DFT results

According to r2SCAN+rVV10, a neutral O-site vacancy (VO) (next to 2 Rh and 1 Te) in MnRh₂TeO₈ (space group P2/m, No. 10) (24-atom cell, from the pure elements) (remark: doubtful: it includes the strain energy of another functional's geometry) has an E_form of 2.75 eV.